Computed values

Calculations on an atomically thin sheet of orthorhombic ordered CrTeBr0.5I0.5 (Pmm2, no. 25) (1 layer) with HSE06+D3(BJ) yield a theoretical band gap of 0.0 eV.
Calculations on the (010) surface of Hf3Ti2In (Cmmm) (19.8 Å film) with PET-OMAD-S (machine-learned potential) yield an E_surf of 2.0 J/m².
With r2SCAN, we obtain for Sc3MoN4 (P2/c) a minimum interatomic distance of 2.146 Å.
Calculations on substitutional Ag on the Au site in cubic intermetallic CaLaAuZn (F-43m, no. 216) (1 in 8) with HSE06 yield an energy of substitution of 1.0 eV.
With r2SCAN, we obtain for a neutral O vacancy in Cs3SO4F (P-43m) (36-atom cell, from the pure elements) a ΔEf of 3.3 eV.
With HSE06, we obtain for substitutional Pb on the Sn site (next to 2 Ge and 2 Si) in triclinic SnGe4Si (P1, no. 1) (1 in 4) an energy of substitution of 0.6 eV.
Calculations on Pt3Ni (R-3m) with PBEsol yield an electronic DOS in a window of about ±0.2 eV centered on the Fermi energy of 1.636 states/eV per atom, an average electron speed at the Fermi level of 3.343 10⁵ m/s, a degree of spin polarisation around EF of -26.50 % and a maximum atom-resolved spin moment of 0.758 Bohr magnetons.
With MACE-MPA-0 (machine-learned potential), we obtain for a neutral vacancy on the Cs sublattice in cubic CsKSiH6 (F-43m, no. 216) (72-atom cell, from the pure elements) a ΔEf of 1.5 eV.